Calculated properties

compound & space group & functional & remark & total magnetic moment per atom [μB/atom] \\
\hline
tetragonal ErZnAsO & P4/nmm & r2SCAN meta-GGA & 4f moments left out & 0.00 \\
triclinic nickel uranium oxide NiU3O10 & P-1 & r²SCAN+U & - & 0.00 \\